Computed values

compound & symmetry & case & method & result \\
\hline
Ti$_4$Cu$_5$Ni intermetallic & No. 123 & - & GGA-PBE & formation energy -0.05 eV/atom \\
Bi$_3$SbTe$_6$ & - & atomically thin sheet, under an in-plane biaxial strain of +3% & PBE+D3(BJ) & hole mass (harmonic mean over directions) 0.571 m_e; energy relative to the unstrained cell 13.44 meV/atom; mean in-plane stress, positive in tension 2.081 N/m \\